Computed values

Q: What does HSE06 hybrid DFT give for LiSr2AgO4 (P4/mmm, #123) (+3% uniaxial deformation along [001], cell otherwise fixed)?
A: The calculated electronic band gap is 2.3 eV.

Q: What does HISS give for Ba2CaB2Se4S2 (P-1, #2)?
A: The calculated electronic band gap is 3.1 eV.

Task: estimate the r2SCAN meta-GGA result for La2ScInN (P4/mmm, #123).
Answer: calculated electronic band gap 0.0 eV

Q: What does GW (G0W0 from PBE) give for RbSnP (R3m, #160) (fixed KSnP cell)?
A: The calculated electronic band gap is 1.3 eV.

Task: estimate the r2SCAN meta-GGA result for Mo5Ru3 (Cmmm, #65) (fixed Ta5Ru3 cell).
Answer: calculated electronic band gap 0.0 eV

Q: What does rVV10 give for Na2PbGeBr6 (R3, #146) (under 3 GPa pressure)?
A: The calculated electronic band gap is 2.2 eV.

Task: estimate the HSE06 hybrid DFT result for MgBeSnPbP2As2 (P1, #1).
Answer: calculated electronic band gap 0.7 eV

Task: estimate the HSE06 hybrid DFT result for Ge2S3Se (Pm) (+1% biaxial strain in the (100) plane).
Answer: calculated electronic band gap 0.9 eV